First-principles data

| Formula | Space group | Theory | Heat of formation [eV atom⁻¹] | expt. |
|---|---|---|---|---|
| tetragonal Ag2 Gd1 | I4/mmm | DFT-PBEsol | -0.29 | - |
| NaI | Fm-3m | MS2 | -1.34 | formation enthalpy -287.9 kJ/mol (rock salt (B1), 298 K) |
| KBH4 | P42/nmc | r²SCAN+rVV10 | -0.46 | KBH4 (Fm-3m): formation enthalpy -227.4 kJ/mol (298 K) |
| Cs3Sb2Br9 | P-3m1 | rev-vdW-DF2 | -1.23 | - |